{"compound": "LaYTi2O6", "space_group": "Pmc21", "method": "r2SCAN+U", "elastic shear modulus [GPa]": 68.1, "E-modulus [GPa]": 181, "Poisson coefficient": 0.33, "crystal density [g/cm³]": 5.73, "bulk modulus −V(∂P/∂V) [GPa]": 177, "elastic anisotropy (universal index)": 0.43}